DFT results

AsAuSe (No. 8) / DFT-HSE06 / calculated 1L band gap 1.18 eV
Pb2ZnO2Cl2 (C2/m) / DFT-HSE06 / calculated 1L band gap 4.36 eV
Ca2MnO3Cl (P4/nmm) / DFT-HSE06 / calculated 1L band gap 2.98 eV
mercurous perrhenate (HgReO4) (No. 14) / DFT-HSE06 / calculated 1L band gap 4.12 eV
sodium hexabromorhenate(IV) (Na2ReBr6) (No. 148) / DFT-HSE06 / calculated 1L band gap 3.03 eV
AuInS2 (No. 72) / DFT-HSE06 / calculated 1L band gap 3.65 eV
manganese(IV) fluoride (MnF4) (No. 64) / DFT-HSE06 / calculated 1L band gap 2.95 eV
antimony(III) oxide fluoride (SbOF) (No. 61) / DFT-HSE06 / calculated 1L band gap 4.96 eV